{"formula": "SrO", "sg": "P63/mmc", "case": "(11-212) surface", "xc": "r2SCAN", "adsorption energy of whole CH4 in r2SCAN [eV]": -0.20}